Formula & Space group & Case & Theory & Remark & Isotropic hyperfine parameter a for ²⁷Al [MHz] & ²⁷Al anisotropic hyperfine constant b (A∥ = a + 2b) [MHz] \\
\hline
theta-Al2O3 & - & Mg_Al center, charge 0, spin 1/2, on the Al site with 6 O at a mean 1.93 Å, about C1 symmetry, nucleus: Al with 6 O at 1.87 to 1.96 Å, 1.96 Å from the atom with the most spin & r2SCAN on HSE06 geometries & HSE06, which gave the structure, may spread the hole too far; the isotropic part lacks core polarization & -13.1 & 0.62 \\
wurtzite AlN & P63mc & C on N's site next to Ti on Al's site, charge +1, spin 1/2, about C3v symmetry, nucleus: Al with 3 N at 1.87 to 1.89 Å and 1 C at 1.98 Å, 1.98 Å from the atom with the most spin, mean of 3 alike & DD-PBE0 on HSE06 geometries & the isotropic part lacks core polarization & -20.1 & 2.18 \\